First-principles data

Al1 Se3 Si1 (No. 162) | HSE06+D3 | lattice contribution to the a-axis thermal conductivity at room temperature (HSE06 + BTE): 13.43 W/m·K | lattice thermal conductivity κb at room temperature from HSE06 BTE calculations: 13.43 W/m·K | lattice part of the thermal conductivity parallel to c at room temperature (Boltzmann transport theory, HSE06 hybrid DFT): 2.48 W/m·K | 4-phonon scattering normalised by total scattering for heat-transporting modes at room temperature (phonon Boltzmann equation, HSE06 hybrid DFT): 3.8 % | largest eigenvalue of the κl tensor at room temperature (HSE06 + BTE): 13.43 W/m·K | mean free path above which phonons carry half of the heat at room temperature (Boltzmann transport, HSE06): 67.2 nm
ilmenite-type MgGeO3 (R-3) | HSE06 | lattice contribution to the a-axis thermal conductivity at room temperature (HSE06 + BTE): 17.60 W/m·K | lattice thermal conductivity κb at room temperature from HSE06 BTE calculations: 17.60 W/m·K | lattice part of the thermal conductivity parallel to c at room temperature (Boltzmann transport theory, HSE06 hybrid DFT): 13.68 W/m·K | mean free path above which phonons carry half of the heat at room temperature (Boltzmann transport, HSE06): 62.1 nm | isotropic average of κl at room temperature in the absence of isotopic disorder (HSE06 Boltzmann transport calculation): 16.71 W/m·K | 4-phonon scattering normalised by total scattering for heat-transporting modes at room temperature (phonon Boltzmann equation, HSE06 hybrid DFT): 3.0 %
ScInN2 (Pmc21) | HSE06 | lattice contribution to the a-axis thermal conductivity at room temperature (HSE06 + BTE): 59.27 W/m·K | lattice thermal conductivity κb at room temperature from HSE06 BTE calculations: 39.38 W/m·K | lattice part of the thermal conductivity parallel to c at room temperature (Boltzmann transport theory, HSE06 hybrid DFT): 44.68 W/m·K | mean free path above which phonons carry half of the heat at room temperature (Boltzmann transport, HSE06): 186.5 nm | isotropic average of κl at room temperature in the absence of isotopic disorder (HSE06 Boltzmann transport calculation): 47.98 W/m·K | 4-phonon scattering normalised by total scattering for heat-transporting modes at room temperature (phonon Boltzmann equation, HSE06 hybrid DFT): 4.0 %
Sr4SbAsO (I4mm) | HSE06 | lattice contribution to the a-axis thermal conductivity at room temperature (HSE06 + BTE): 2.11 W/m·K | lattice thermal conductivity κb at room temperature from HSE06 BTE calculations: 2.11 W/m·K | lattice part of the thermal conductivity parallel to c at room temperature (Boltzmann transport theory, HSE06 hybrid DFT): 1.42 W/m·K | mean free path above which phonons carry half of the heat at room temperature (Boltzmann transport, HSE06): 20.6 nm | isotropic average of κl at room temperature in the absence of isotopic disorder (HSE06 Boltzmann transport calculation): 1.89 W/m·K | 4-phonon scattering normalised by total scattering for heat-transporting modes at room temperature (phonon Boltzmann equation, HSE06 hybrid DFT): 12.0 %
CaTa2O6 (Pbcn) | HSE06 | lattice contribution to the a-axis thermal conductivity at room temperature (HSE06 + BTE): 3.40 W/m·K | lattice thermal conductivity κb at room temperature from HSE06 BTE calculations: 3.52 W/m·K | lattice part of the thermal conductivity parallel to c at room temperature (Boltzmann transport theory, HSE06 hybrid DFT): 6.42 W/m·K | mean free path above which phonons carry half of the heat at room temperature (Boltzmann transport, HSE06): 33.5 nm | isotropic average of κl at room temperature in the absence of isotopic disorder (HSE06 Boltzmann transport calculation): 4.48 W/m·K | 4-phonon scattering normalised by total scattering for heat-transporting modes at room temperature (phonon Boltzmann equation, HSE06 hybrid DFT): 4.3 %
As2 Cu1 Ga3 Se2 (No. 115) | HSE06 | lattice contribution to the a-axis thermal conductivity at room temperature (HSE06 + BTE): 11.48 W/m·K | lattice thermal conductivity κb at room temperature from HSE06 BTE calculations: 11.48 W/m·K | lattice part of the thermal conductivity parallel to c at room temperature (Boltzmann transport theory, HSE06 hybrid DFT): 6.10 W/m·K | mean free path above which phonons carry half of the heat at room temperature (Boltzmann transport, HSE06): 145.4 nm | isotropic average of κl at room temperature in the absence of isotopic disorder (HSE06 Boltzmann transport calculation): 9.81 W/m·K | 4-phonon scattering normalised by total scattering for heat-transporting modes at room temperature (phonon Boltzmann equation, HSE06 hybrid DFT): 13.0 %
Cu1 Hf1 Se3 Tl1 (No. 63) | HSE06 | lattice contribution to the a-axis thermal conductivity at room temperature (HSE06 + BTE): 1.13 W/m·K | lattice thermal conductivity κb at room temperature from HSE06 BTE calculations: 0.25 W/m·K | lattice part of the thermal conductivity parallel to c at room temperature (Boltzmann transport theory, HSE06 hybrid DFT): 0.89 W/m·K | mean free path above which phonons carry half of the heat at room temperature (Boltzmann transport, HSE06): 3.0 nm | isotropic average of κl at room temperature in the absence of isotopic disorder (HSE06 Boltzmann transport calculation): 0.76 W/m·K | 4-phonon scattering normalised by total scattering for heat-transporting modes at room temperature (phonon Boltzmann equation, HSE06 hybrid DFT): 22.4 %
Ge1 S4 Zn2 (No. 121) | HSE06 | lattice contribution to the a-axis thermal conductivity at room temperature (HSE06 + BTE): 10.48 W/m·K | lattice thermal conductivity κb at room temperature from HSE06 BTE calculations: 10.48 W/m·K | lattice part of the thermal conductivity parallel to c at room temperature (Boltzmann transport theory, HSE06 hybrid DFT): 17.04 W/m·K | mean free path above which phonons carry half of the heat at room temperature (Boltzmann transport, HSE06): 169.9 nm | isotropic average of κl at room temperature in the absence of isotopic disorder (HSE06 Boltzmann transport calculation): 13.23 W/m·K | 4-phonon scattering normalised by total scattering for heat-transporting modes at room temperature (phonon Boltzmann equation, HSE06 hybrid DFT): 10.5 %
Ho4 O12 Zr3 (No. 2) | HSE06 | lattice contribution to the a-axis thermal conductivity at room temperature (HSE06 + BTE): 5.60 W/m·K | lattice thermal conductivity κb at room temperature from HSE06 BTE calculations: 6.47 W/m·K | lattice part of the thermal conductivity parallel to c at room temperature (Boltzmann transport theory, HSE06 hybrid DFT): 4.98 W/m·K | mean free path above which phonons carry half of the heat at room temperature (Boltzmann transport, HSE06): 63.0 nm | isotropic average of κl at room temperature in the absence of isotopic disorder (HSE06 Boltzmann transport calculation): 5.77 W/m·K | 4-phonon scattering normalised by total scattering for heat-transporting modes at room temperature (phonon Boltzmann equation, HSE06 hybrid DFT): 4.4 %
zirconium titanate (ZrTiO₄) (No. 18) | HSE06 | lattice contribution to the a-axis thermal conductivity at room temperature (HSE06 + BTE): 3.83 W/m·K | lattice thermal conductivity κb at room temperature from HSE06 BTE calculations: 4.26 W/m·K | lattice part of the thermal conductivity parallel to c at room temperature (Boltzmann transport theory, HSE06 hybrid DFT): 2.77 W/m·K | mean free path above which phonons carry half of the heat at room temperature (Boltzmann transport, HSE06): 20.6 nm | isotropic average of κl at room temperature in the absence of isotopic disorder (HSE06 Boltzmann transport calculation): 3.63 W/m·K | 4-phonon scattering normalised by total scattering for heat-transporting modes at room temperature (phonon Boltzmann equation, HSE06 hybrid DFT): 12.9 %
Ga1 P1 S1 Zn1 (No. 160) | HSE06 | lattice contribution to the a-axis thermal conductivity at room temperature (HSE06 + BTE): 30.46 W/m·K | lattice thermal conductivity κb at room temperature from HSE06 BTE calculations: 30.46 W/m·K | lattice part of the thermal conductivity parallel to c at room temperature (Boltzmann transport theory, HSE06 hybrid DFT): 33.54 W/m·K | mean free path above which phonons carry half of the heat at room temperature (Boltzmann transport, HSE06): 426.1 nm | isotropic average of κl at room temperature in the absence of isotopic disorder (HSE06 Boltzmann transport calculation): 32.87 W/m·K | 4-phonon scattering normalised by total scattering for heat-transporting modes at room temperature (phonon Boltzmann equation, HSE06 hybrid DFT): 10.0 %
B1 O3 P1 Sr3 (No. 194) | HSE06 | lattice contribution to the a-axis thermal conductivity at room temperature (HSE06 + BTE): 2.70 W/m·K | lattice thermal conductivity κb at room temperature from HSE06 BTE calculations: 2.70 W/m·K | lattice part of the thermal conductivity parallel to c at room temperature (Boltzmann transport theory, HSE06 hybrid DFT): 2.65 W/m·K | mean free path above which phonons carry half of the heat at room temperature (Boltzmann transport, HSE06): 35.2 nm | isotropic average of κl at room temperature in the absence of isotopic disorder (HSE06 Boltzmann transport calculation): 2.73 W/m·K | 4-phonon scattering normalised by total scattering for heat-transporting modes at room temperature (phonon Boltzmann equation, HSE06 hybrid DFT): 7.7 %